Formula  Symmetry  Theory  Potassium 3p occupation number per atom  Occupied K 3p band center relative to the valence band maximum [eV]  Terbium 5d occupation number per atom  Occupied Tb 5d band center relative to the valence band maximum [eV]  Hydrogen 1s occupation number per atom  Occupied H 1s band center relative to the valence band maximum [eV]
KTbP2O7·2H2O  P21/c  r²SCAN  6.0  -10.97  1.2  -3.44  0.4  -6.70